compound	case	method	remark	segregation energy from the film's middle (negative if favorable) [eV per Sc]
a free-standing (101) film of 6 cation layers cut from tetragonal (P42/nmc) Hf0.5Zr0.5O2	indexed on a 3.6 × 3.6 × 5.2 Å cell, Hf and Zr in alternate planes, bare, doped with 2 Sc for Hf and 1 O vacancy per 45 Å² cell, dopants in the second cation layer	PBEsol on r2SCAN+rVV10 geometries	the same calculation in r2SCAN+rVV10 missed its lab check; the doped film is only metastable; the doped film is only metastable with the dopants in the middle; includes a rearrangement of a face with the dopants in the middle	-0.483